DFT results

With DFT (PBE), we obtain for hexagonal magnesium zinc oxide Mg₂ZnO₃ (space group P-6m2) a calculated largest energy gap near the Fermi level of 1.841 eV and a calculated gap between the highest occupied and lowest unoccupied levels of 1.841 eV. With DFT-LDA, we obtain for a neutral O vacancy (site 1 of 4) in Hf3ZrO8 (space group P-4m2) (48-atom cell) a calculated largest energy gap near the Fermi level of 2.887 eV and a calculated gap between the highest occupied and lowest unoccupied levels of 1.030 eV. With r2SCAN meta-GGA, we obtain for Suzuki-type Li₆MgCl₈ (space group Fm-3m) a calculated largest energy gap near the Fermi level of 7.059 eV and a calculated gap between the highest occupied and lowest unoccupied levels of 7.059 eV. Calculations on a neutral Se-on-Te antisite in HgCdSeTe (space group R3m) (28-atom cell) with r²SCAN0 yield a calculated largest energy gap near the Fermi level of 1.341 eV and a calculated gap between the highest occupied and lowest unoccupied levels of 1.341 eV. With HSE06 hybrid DFT, we obtain for a substitutional Bi impurity at the Ca site (next to 2 Se and 4 Te) in cubic Ca₄Te₃Se (space group Pm-3m) (25% Bi doping) a calculated largest energy gap near the Fermi level of 0.543 eV and a calculated gap between the highest occupied and lowest unoccupied levels of 0.000 eV. In experiments on Ga0.75Al0.25As (alloy, F-43m), the band gap is 1.81 eV (film, 300 K, direct, reflectivity). Calculations on a substitutional Si impurity at the Ga site (site 1 of 3) in monoclinic gallium aluminum arsenide Ga₃AlAs₄ (space group Pm) (on 1 of 12 sublattice sites) with DFT (PBE) yield a calculated largest energy gap near the Fermi level of 0.608 eV and a calculated gap between the highest occupied and lowest unoccupied levels of 0.000 eV. With DFT (PBEsol), we obtain for neutral interstitial O in monoclinic lanthanum yttrium tantalum oxide LaYTa₂O₈ (space group P2) (24-atom simulation cell) a calculated largest energy gap near the Fermi level of 3.747 eV and a calculated gap between the highest occupied and lowest unoccupied levels of 3.747 eV. Calculations on a neutral Zn antisite on the Mg site (site 1 of 2) in rhombohedral magnesium zinc oxide Mg₂Zn₅O₇ (space group R3m) (42-atom simulation cell) with HSE06@PBE yield a calculated largest energy gap near the Fermi level of 2.766 eV and a calculated gap between the highest occupied and lowest unoccupied levels of 2.766 eV. Calculations on GeSi2N4 (space group I-42d) with HSE06 hybrid DFT yield a calculated largest energy gap near the Fermi level of 4.662 eV and a calculated gap between the highest occupied and lowest unoccupied levels of 4.662 eV. In the lab, Ba0.5Sr0.5TiO3 (alloy, Pm-3m) shows an optical gap of 3.96 eV (film). Calculations on N substituting for O (site 3 of 3) in BaSrTi2O6 (space group Amm2) (16.7% N) with PBE0 yield a calculated largest energy gap near the Fermi level of 1.058 eV, a net spin magnetization integrated over the cell of 1 μ_B and a largest on-site spin moment of 0.583 μ_B. With HSE06 hybrid DFT, we obtain for MgCdS2 (space group R-3m) a calculated largest energy gap near the Fermi level of 2.401 eV and a calculated gap between the highest occupied and lowest unoccupied levels of 2.401 eV. With r2SCAN meta-GGA, we obtain for trigonal cadmium zinc oxide CdZnO₂ (space group P3m1) a calculated largest energy gap near the Fermi level of 0.400 eV and a calculated gap between the highest occupied and lowest unoccupied levels of 0.400 eV.